First-principles data

According to r²SCAN+rVV10, one yttrium atom on an unsupported 1H-MoS$_2$ monolayer with two neighbouring columns of sulfur removed (remark: this method missed its lab check; a lower state that displaces an atom of the sheet isn't counted) has an E$_{bind}$ at the most favourable binding site, free-atom reference, positive when bound of 6.25 eV, an energy change on moving one Y atom from the bulk to its most stable site of -1.92 eV and an energy change from an adatom on the pristine sheet to the most stable site of -3.61 eV.
According to PBEsol on rescaled r²SCAN geometries, a pair of hydrogen and nitrogen interstitials in Ta (space group Im-3m) (108-site supercell, 2.57 Å apart, sharing 2 host neighbours, H beside 4 Ta, N beside 6 Ta) (remark: not checked against measurements) has a pair binding energy (positive when binding is favorable) of -0.083 eV.
At the r2SCAN level, interstitial O paired with Co substituting for Al in Al (space group Fm-3m) (108-site supercell, 2.10 Å apart, sharing no host neighbours, O beside 3 Al) (remark: not checked against measurements; too high if the lone guest has a lower state with a moment) shows a pair binding energy (positive when binding is favorable) of -0.332 eV.
At the rev-vdW-DF2 on r²SCAN+rVV10 geometries level, single Mn atom on suspended graphene with a hexavacancy (one C6 ring missing) whose 6 rim atoms are each saturated with one F (remark: the same calculation in r2SCAN+rVV10 missed its lab check; a lower state that displaces an atom of the sheet isn't counted) shows an E$_{bind}$ at the most favourable binding site, free-atom reference, positive when bound of 0.49 eV and an energy change from an adatom on the pristine sheet to the most stable site of -0.29 eV.